Simulation summary

Crystal  Symmetry  Case  Functional  Result
ordered Ge0.5Si0.5  P-3m1, trigonal  -  r²SCAN  rms vibrational amplitude of germanium along a single axis at T = 298 K 0.081 angstrom; rms vibrational amplitude of silicon along a single axis at T = 298 K 0.079 angstrom
Lu2Si2O7  P21/c  holes  r2SCAN + spin-orbit coupling  maximum power factor per unit relaxation time (PF/τ) at 300 K 10 ×10¹⁰ W/(m K² s); maximum power factor per unit relaxation time (PF/τ) at 600 K 15 ×10¹⁰ W/(m K² s); maximum power factor per unit relaxation time (PF/τ) at 900 K 15 ×10¹⁰ W/(m K² s)